CaTa2Al4 [I4/mmm]; DFT (r2SCAN); resistivity times mean free path along worst axis 19.9 ×10⁻¹⁶ Ω m²
La2Y3ScTe6 [C2/m]; r2SCAN+rVV10; resistivity times mean free path along worst axis 18.0 ×10⁻¹⁶ Ω m²
Au$_{6}$Sc$_{5}$Ca [Immm, no. 71]; DFT (r2SCAN); resistivity times mean free path along worst axis 17.2 ×10⁻¹⁶ Ω m²
Sn$_{2}$Rh$_{2}$Mg$_{7}$ [Immm, no. 71]; DFT (r2SCAN); resistivity times mean free path along worst axis 19.9 ×10⁻¹⁶ Ω m²